Ca5Si3 (I4/mcm), r2SCAN structure; DFT-PBEsol (remark: the structure isn't fully relaxed); mean Fermi velocity vF 2.09 ×10⁵ m/s
hexagonal LaPdP (P6_3/mmc, no. 194), r2SCAN structure; LAK; mean Fermi velocity vF 4.37 ×10⁵ m/s
rhombohedral Mg2Ni3Si (R-3m, no. 166), r2SCAN structure; DFT-PBEsol; mean Fermi velocity vF 4.30 ×10⁵ m/s
BaAl2Ge2 (I4/mmm), r2SCAN structure; LAK; mean Fermi velocity vF 5.15 ×10⁵ m/s
tetragonal Zr5Te4 (I4/m, no. 87), r2SCAN structure; DFT-HSE06; mean Fermi velocity vF 3.62 ×10⁵ m/s
orthorhombic ZrAs2 (zirconium diarsenide) (Pnma, no. 62), r2SCAN structure, axes b < a < c; DFT-HSE06; mean Fermi velocity vF 5.44 ×10⁵ m/s
ScZn12 (I4/mmm), r2SCAN structure; DFT-PBEsol; mean Fermi velocity vF 9.94 ×10⁵ m/s
trigonal Ta2N (tantalum heminitride) (P-3m1, no. 164), r2SCAN structure; DFT-r2SCAN; mean Fermi velocity vF 7.93 ×10⁵ m/s
tetragonal LaCuAl3 (I4mm, no. 107), r2SCAN structure; DFT-r2SCAN; mean Fermi velocity vF 7.74 ×10⁵ m/s
cubic Sr2Rh (Fm-3m, no. 225), r2SCAN structure; LAK (remark: the lattice has imaginary phonons at 295 K in one or more functionals); mean Fermi velocity vF 3.59 ×10⁵ m/s
AlB2-type CaGa2, r2SCAN structure; DFT-PBEsol (remark: the lattice has imaginary phonons at 295 K in one or more functionals); mean Fermi velocity vF 6.39 ×10⁵ m/s
Li2RhIn (F-43m), r2SCAN structure; LAK; mean Fermi velocity vF 8.60 ×10⁵ m/s